Computed values

GaN(10-10), with one NH2 on each top Ga and one H on each top N, Ga atom (in CH5GaN; bonded to N and C, and to 2 N of the surface) of the adsorbed product of the step N-GaMe2* + NH3 → N-GaMe(NH2)* + CH4 (earlier: GaMe3 binds at N-H and loses Me as CH4), coverage 1.01 per nm²
functional: PBEsol ΔSCF on r²SCAN+rVV10 geometries
remark: its lab check passed, but had no case like this; the product may have lower forms
ΔBE(Ga 2p3/2) vs. the substrate peak: 0.11 eV

bixbyite In2O3, N_O-H_i complex, μ_tot(q = +3) = 1 μB, μ_tot(q = +2) = 0 μB, q = +2 in a metastable atomic configuration
functional: DD-r²SCAN
remark: it has rearranged away from the named sites; one charge is never the lowest (negative U); the pair isn't bound at some charges; from an extrapolated curve; such barriers missed their lab check, and real ones can be far lower
height of the crossing point above the initial-state minimum in the configuration coordinate diagram, electron capture at q = +3: 0.00 eV

Ti36Al24O40 in amorphous form, melted and then quenched
functional: LDA on PBEsol geometries
remark: its elements have begun to separate, so it may depend on the cell's size; not fully relaxed; a learned potential made the glass
DOS at EF: 0.51 states/(eV atom)

amorphous Ga-Zn oxide (Ga:Zn = 1:1), O atom (bonded to 1 Ga and 2 Zn; 2.72 Å from the defect) at interstitial H (charge -1; as H on metal; nearest metals Zn at 1.7 Å, Zn at 1.7 Å, Ga at 3.1 Å, Ga at 3.2 Å and Ga at 3.4 Å)
functional: HSE06 on r²SCAN geometries
remark: such values missed their lab check; a learned potential made the glass; usually not the lowest form at this charge
¹⁷O quadrupolar coupling constant C_Q: 4.65 MHz

hafnium zirconium oxide HfZrO4 [Pc], Mn_Hf defect, polar orthorhombic phase, Hf and Zr in alternate (001) planes, charge -1, spin 2, about C1 symmetry, nucleus: Mn with 6 O at 1.93 to 2.44 Å, part of the defect and with the most spin
functional: DD-PBE0 on HSE06 geometries
remark: transition-metal guests' couplings missed their lab check; the orbital term is left out, and may be large
⁵⁵Mn Fermi contact parameter: -108 MHz
⁵⁵Mn anisotropic hyperfine coupling b (A∥ = a + 2b): 30.0 MHz

bare Pt(111) surface, reaction N2H4 → NH2* + NH2* (dissociative adsorption), 1.07 nm² surface cell
functional: RPBE//r²SCAN+rVV10
remark: not checked against measurements; its electronic state is in doubt
energy of adsorption before reaction, with negative values for bound states: -0.74 eV
E_rxn at the most stable site found (product vs. separated reactants): -0.69 eV

bare GaAs(110), band of the antisymmetric C-H stretch of CH3 bonded to N (the higher in wavenumber of 2 such; 2 modes per cell) at the reacting site after the step SiMe3(NMe2) → SiMe3* + NMe2*, cell area 1.4 nm²
functional: rev-vdW-DF2
remark: the product may have lower forms
mean bond distance of the stretching bonds: 1.103 angstrom

LaCl3(10-10), reaction La* + Cl* + HNMe2(g) → La(NMe2)* + HCl(g) at a top La atom (originally bonded to 8 Cl), 1.96 nm² cell
functional: RPBE//r²SCAN+rVV10
remark: not checked against measurements
ligand-uptake reaction energy: 1.78 eV

metal–ferroelectric–metal stack (P4mm PbZr0.5Ti0.5O3 (001) film, TiC (001) electrodes, short-circuited), 16 cation planes thick, ending in (Zr,Ti)O2 below and PbO above, ordered alloy, rock-salt TiC strained to fit the film, abrupt single-domain model, polarized away from the top interface, planes counted from the interface that the polarization points away from
functional: r²SCAN+rVV10
remark: not checked against measurements; the electrode is strained by up to 7.7%
DOS at the Fermi level in cation layer 1: 0.0045 per eV per cation
DOS at the Fermi level in cation layer 2: 0.00048 per eV per cation
DOS at the Fermi level in cation layer 3: 0.00014 per eV per cation
DOS at the Fermi level in cation layer 4: 1.4e-05 per eV per cation
DOS at the Fermi level in cation layer 5: 8e-06 per eV per cation
DOS at the Fermi level in cation layer 6: 3.8e-07 per eV per cation

loss of one Cl atom from adsorbed MoOCl4 to the Mo(110) surface, leaving MoOCl3* and Cl*, at a chlorine precoverage of 8.0 atoms per nm², surface cell area 1.12 nm²
functional: optB88-vdW//rev-vdW-DF2
remark: this method puts whole depositions too far uphill; the layer rearranges into a higher form than its reference, and a lower one may exist; an adsorbed state may be short-lived
reaction energy relative to isolated adsorbed species, without coadsorbate interactions: -0.18 eV

zinc telluride ZnTe, Sb_Zn defect, N↑ − N↓ equivalent to 0 μB at q = +1 and 1 μB at q = 0
functional: DD-r²SCAN
transition level ε(+/0) measured from the VBM: 1.39 eV
transition level ε(+/0) measured down from the CBM: 1.10 eV

Ge–O bond cleavage in GeH(SiH3)2-OH (a cluster model of SiGe) by HF2⁻ in aqueous solution, with 3 extra explicit water molecules and 1 M etchant, via an associative route other than the lowest route identified
functional: ωB97M-V/SMD//B3LYP-D4
remark: this method missed its lab check; rough, as a constrained structure stands in for a saddle
Gibbs free energy barrier at 25 °C (largest rise from the reactants or any preceding minimum): 53.3 kJ mol⁻¹

yttrium aluminum nitride YAl3N4 [Cm], Pd_Y defect, atomically ordered alloy, each species in equilibrium with its pure elemental phase
functional: HSE
remark: a hybrid suits this metal reservoir poorly; not checked against measurements
formation energy at the VBM for charge state -2: 10.17 eV
formation energy at the VBM for charge state -3: 13.84 eV

zirconium nitride ZrN [Fm-3m], (111)-oriented surface, stepped slab, thickness 15.9 Å, in-plane cell 6.49 Å × 6.49 Å, cell angle 60°
functional: r²SCAN
remark: r2SCAN probably overstates the clean faces' magnetism
workfunction (the lower of its 2 distinct values): 3.02 eV
workfunction (the higher of its 2 distinct values): 4.29 eV

transition state of the gas-phase protolysis Ir(EtCp)(CO)2 + HCl → IrCl(CO)2 + EtCpH, singlet path; EtCpH: 1-ethylcyclopentadiene
functional: ωB97X-D3(BJ)
interatomic distance R(Ir-C) of the cleaving bond: 2.23 angstrom
Mayer bond order for the Ir-C bond being cleaved: 1.70
interatomic distance R(H-Cl) of the cleaving bond: 1.76 angstrom
Mayer bond order for the H-Cl bond being cleaved: 0.39
interatomic distance R(Ir-Cl) of the incipient bond: 3.27 angstrom
Mayer bond order (MBO) of the Ir–Cl bond being formed: 0.20

bilayer of GaSe-type GaInSe2 (Se-Ga-In-Se from the bottom) in AbbA BaaB stacking, atomic planes listed from the bottom, A/B/C for anions and a/b/c for cations
functional: HSE06 on r²SCAN+rVV10 geometries
remark: not checked against measurements
theoretical Eg: 1.87 eV

the Si adatom on Mo/Si-terminated C11b MoSi2(110), ideal cut
functional: r²SCAN
remark: this method missed its lab check on pure metals' adatoms; this ideal face wouldn't be stable in equilibrium
diffusion barrier Em along [-110]: 0.77 eV
migration barrier across [-110]: 0.77 eV

initially unpassivated silicon (111), 2×2 adatom model with rest atoms, after adsorbing 10.4 chlorine atoms per nm², 1.53 nm² surface cell
functional: RPBE//r²SCAN+rVV10
remark: a rebuilt layer, which a real surface needn't reach; r2SCAN+rVV10 missed its lab check on level shifts
vacuum-level shift ΔE_vac from the unmodified surface, with the slab-interior potential as reference: 0.95 eV

TiSi2 [Fddd], free-standing 2.98 nm thick (001) film, with a the shortest axis and c the longest, 14 atomic layers, with 5.1 F atoms/nm² adsorbed in an ordered layer on the top face
functional: RPBE on rescaled r²SCAN geometries
remark: not checked against measurements
E_ads per F atom (vs. ½ F2, negative = exothermic, ZPE excluded): -4.26 eV

the aqueous cleavage of the Si-Si bond of SiF2-Si on an edge of a ten-atom cage cut from silicon and capped with H, as on a (100) face (a cluster model of silicon) by water (helped by H3PO4), 3 further explicit waters, etchant at 1 mol/L, an alternative to the lowest path found, associative path
functional: r²SCAN-D4/SMD//B3LYP-D4
remark: this method missed its lab check
Gibbs free energy barrier at 25 °C (largest rise from the reactants or any preceding minimum): 78.8 kJ mol⁻¹

transition state for protolytic elimination of HBr from TaBr5 + (CH3)3CNH2 to form Ta((CH3)3CNH)Br4 in the gas phase, S = 0 pathway
functional: ωB97X-D3(BJ)
imaginary-mode wavenumber (magnitude): 369 cm^-1
Hirshfeld group charge Q of the atoms originating from the first reactant: -0.04 e

non-polar orthorhombic (Pbcn) HfO2 with Y on 6.25% of the cation sites and Nb on 6.25% of the cation sites, clamped to the polar phase's (001) plane at 0% biaxial strain, in its own lowest orientation, one quasi-random Hf28Y2Nb2O64 cell
functional: r²SCAN
remark: not checked against measurements
theoretical Eg (counting any defect levels): 3.90 eV

monoclinic ZrO2 [P21/c], N on O's site, on the O site with 3 Zr neighbours at a mean 2.09 Å, net spin 0 μB at charge +3 and 1 μB at charge +2, in a metastable form at charge +3
functional: DD-r²SCAN
remark: one charge is never the lowest (negative U); a lower electronic state was found; the host also self-traps holes; such barriers missed their lab check, and real ones can be far lower
classical h⁺ capture barrier (CCD curve crossing, q_initial = +2): 0.04 eV
hole capture barrier from Marcus theory (initial charge state +2): 0.05 eV

gaseous Mn(SiH3)(CO)5, name: pentacarbonyl(silyl)manganese
functional: ωB97M-V without VV10//ωB97X-D3(BJ)
magnitude of the dipole moment: 1.33 D